tetragonal Sr2RuNbO6 (space group I4/m), biaxial ε∥ = +0.75%, (001) plane by MACE-MPA-0 (machine-learned potential) → E_strain 1.012 meV per atom, avg. in-plane stress (+ = tension) 1.619 GPa
orthorhombic BaSrTi2O6 (space group Pmm2), +2.4% strain along [001], no Poisson relaxation by rigid-ion Morse (force field) (remark: doubtful) → E_strain 6.542 meV per atom, tension-positive uniaxial stress 6.866 GPa
tetragonal Pb2HfTiO6 (space group I4mm), biaxial ε∥ = +2%, (100) plane by PET-OMAD-S+D3(BJ) (machine-learned potential) → E_strain 7.314 meV per atom, avg. in-plane stress (+ = tension) 4.434 GPa
8H-SiC (space group P63mc), biaxial ε∥ = +0.8%, (0001) plane by MACE-MPA-0 (machine-learned potential) → E_strain 2.393 meV per atom, avg. in-plane stress (+ = tension) 4.483 GPa
trigonal SnC2Si9 (space group P3), biaxial ε∥ = +1%, (0001) plane by PET-OMAD-S (machine-learned potential) → E_strain 2.590 meV per atom, avg. in-plane stress (+ = tension) 2.428 GPa
Zn2AsBr (space group R3m), +2.25% uniaxial strain along [11-20] by PET-OMAD-S (machine-learned potential) → E_strain 2.560 meV per atom, tension-positive uniaxial stress 1.405 GPa
α-LiAlO2, +2% biaxial strain parallel to (0001), zero out-of-plane strain by PBE+D3(BJ) → E_strain 9.590 meV per atom, avg. in-plane stress (+ = tension) 9.258 GPa
monoclinic Nb2AsP (space group Pc), +0.5% [010] uniaxial strain by CHGNet 0.3.0+D3(BJ) (machine-learned potential) → E_strain 0.175 meV per atom, tension-positive uniaxial stress 0.734 GPa
rhombohedral PbSi5N8 (space group R-3m), +1.5% biaxial strain parallel to (0001), zero out-of-plane strain by GFN1-xTB (tight binding) → E_strain 6.893 meV per atom, avg. in-plane stress (+ = tension) 7.301 GPa
Ga4As3Sb (space group Cm), +1.5% biaxial strain in the (001) plane by PET-OMat-S (machine-learned potential) → E_strain 3.700 meV per atom, avg. in-plane stress (+ = tension) 1.525 GPa
orthorhombic Sr3Ca3Au2ZnHg (space group Amm2), biaxial ε∥ = +2.4%, (001) plane by GGA-PBEsol → E_strain 5.989 meV per atom, avg. in-plane stress (+ = tension) 1.278 GPa
MgZnO2 (space group P3m1), -1.5% biaxial strain in the (0001) plane by rSCAN → E_strain 3.952 meV per atom, avg. in-plane stress (+ = tension) -3.454 GPa